Simulation summary

When CsBr (Pm-3m) is measured, the band gap is 7.18 eV. DD-r2SCANH predicts that rock-salt CsBr has a calculated electronic band gap of 7.31 eV. TM predicts that W2IrNi (Pmmm) has an atomic volume of 14.0 Å3/atom.